{"compound": "PtTe2", "system": "nanosheet, under an in-plane biaxial strain of +2%", "method": "revPBE", "energy relative to the unstrained cell [meV/atom]": 8.751, "mean in-plane stress, positive in tension [N/m]": 1.526}
{"compound": "HfZrTiN3", "space_group": "Imm2", "method": "LDA", "density of states within about 0.2 eV of the Fermi level [states/eV per atom]": 0.377}
{"compound": "cubic Bi2CaO4", "space_group": "Fd-3m", "method": "PBE0@PBE", "theoretical smallest direct gap [eV]": 3.496}
{"compound": "trigonal CrTiN", "space_group": "P3m1", "system": "at the lattice parameters of TiWN", "method": "PBE", "remark": "doubtful", "density of states within about 0.2 eV of the Fermi level [states/eV per atom]": 0.508, "mean Fermi velocity [10⁵ m/s]": 3.094}
{"compound": "antiperovskite Cr3GaN", "space_group": "Pm-3m", "system": "-1.2% biaxial strain in the (001) plane", "method": "r2SCAN", "remark": "without LO-TO splitting", "highest zone-center phonon frequency [cm-1]": 748}
{"compound": "orthorhombic Sn2Hf4SiGeO16", "space_group": "Pmmm", "method": "PBE", "hole mass (harmonic mean over directions) [m_e]": 1.750}
{"compound": "monoclinic NbTaPdS6", "space_group": "Cm", "system": "uniaxial strain ε = +1.5% along [010]", "method": "vdW-DF2", "theoretical band gap [eV]": 0.00}
{"compound": "Ta2IrCo5", "space_group": "Amm2", "system": "-3.6% biaxial strain in the (010) plane", "method": "WC", "density of states within about 0.2 eV of the Fermi level [states/eV per atom]": 0.935}
{"compound": "tetragonal Ti2SrBaO6", "space_group": "P4/mmm", "system": "+1.5% isotropic strain within the (001) plane", "method": "PBEsol", "mean electron effective mass [m_e]": 0.57}
{"compound": "tetragonal VTi2HfO8", "space_group": "P-4m2", "method": "LAK", "density of states within about 0.4 eV of the Fermi level [states/eV per atom]": 0.237, "spin polarisation near the Fermi level [%]": 99.58, "largest spin moment on one atom [μB]": 1.045}
{"compound": "orthorhombic Ti2HfSr3O9", "space_group": "Cmmm", "system": "(001)-plane biaxial strain: +2%, cell clamped out of plane", "method": "PBEsol", "remark": "doubtful: the result may have an error that comes from the set-up or the analysis", "mean electron effective mass [m_e]": 0.64}
{"compound": "monoclinic Sn2Ge3SiN8", "space_group": "C2", "system": "+3.6% isotropic strain within the (001) plane", "method": "PBE", "mean electron effective mass [m_e]": 0.14}
{"compound": "tetragonal WAlGaO6", "space_group": "P-421m", "method": "PBE", "volume [Å³/atom]": 10.3}
{"compound": "cubic CdKI3", "space_group": "Pm-3m", "system": "pressure: 4 GPa", "method": "CHGNet 0.3.0 (machine-learned potential)", "volume [Å³/atom]": 37.2}
{"compound": "orthorhombic Au3LaBa2O7", "space_group": "Pmmm", "method": "PBEsol", "density of states within about 0.4 eV of the Fermi level [states/eV per atom]": 0.171}
{"compound": "cubic ordered Sn0.125Ge0.875", "space_group": "P-43m", "method": "LDA", "volume [Å³/atom]": 23.6}
{"compound": "Cu3SbSe4", "space_group": "I-42m", "system": "+3% biaxial strain in the (001) plane, other dimensions held", "method": "PBEsol", "mean distance to the nearest neighbour [Å]": 2.457, "shortest distance from Se to its first shell of neighbours [Å]": 2.426, "longest distance from Se to its first shell of neighbours [Å]": 2.670}
{"compound": "tetragonal perovskite RbTaO3", "space_group": "P4mm", "method": "LDA", "mean electron effective mass [m_e]": 0.39}
{"compound": "Co3Cu3Sn2", "space_group": "Pmm2", "system": "-1.2% uniaxial strain along [100]", "method": "PBEsol", "longest distance from Cu to its first shell of neighbours [Å]": 2.910, "mean transverse strain [%]": 0.400}
{"compound": "trigonal Al5CuNiPt2", "space_group": "P3m1", "system": "pressure: 4.5 GPa", "method": "PBE", "volume [Å³/atom]": 16.1}
{"compound": "tetragonal GaLiO2", "space_group": "P4/mmm", "experiment": "GaLiO2 (orthorhombic, Pna21): band gap 5.6 eV", "method": "HSE06@PBE", "theoretical band gap [eV]": 2.42}
{"compound": "tetragonal NbTaTl2O6", "space_group": "P4/mmm", "method": "MACE-MPA-0+D3(BJ) (machine-learned potential)", "elastic constant C44 [GPa]": 77.41}
{"compound": "KNaInHg", "space_group": "P4/nmm", "method": "PET-OMat-S (machine-learned potential)", "remark": "without LO-TO splitting", "highest zone-center phonon frequency [cm-1]": 142}
{"compound": "hexagonal WSiC2", "space_group": "P63mc", "system": "(0001)-plane biaxial strain: +3%, cell clamped out of plane", "method": "LDA", "theoretical band gap [eV]": 0.00}